{"compound": "indium selenide (In2Se)", "space_group": "P-3m1, No. 164", "method": "r2SCAN", "density of states within about 0.2 eV of the Fermi level [states/eV per atom]": 0.285, "mean Fermi velocity [10⁵ m/s]": 8.406}